Calculated properties

compound	system	method	remark	scatter (1σ) of the core-level Ga 2p binding-energy shift (over 8 sites where that is Ga) [eV]	scatter (1σ) of the core-level In 3d binding-energy shift (over 25 sites where that is In) [eV]
amorphous In-Ga-O with In:Ga = 3:1	metal with a share of the trapped electrons at an O vacancy holding one H (charge -1; with two electrons trapped on metals)	HSE06 ΔSCF on r2SCAN geometries	not checked against measurements; a learned potential made the glass; most sites may ionize in a larger cell; some sites aren't minima in HSE06; some sites include a lasting rearrangement of the glass; most sites are probably less stable than at charge +1	0.29	0.26